Simulation summary

- Al3MnTa2 [R-3m], double counting: fixed, kelvin: 600, wavelength: 633: r²SCAN+DMFT at 600 K with a fixed double counting E_g from paramagnetic DMFT optics 0.0 eV, reflectance at a wavelength of 633 nm from dynamical mean-field theory 55 %, absorption coefficient at a wavelength of 633 nm from dynamical mean-field theory 65.0 per μm, DMFT optical conductivity integrated up to 0.5 eV, normalized to the band-structure value 77 %, solar absorptance α_s of the smooth metallic surface (DMFT) 44 %, DMFT luminous transmittance of a 10 nm thick metallic film 22 %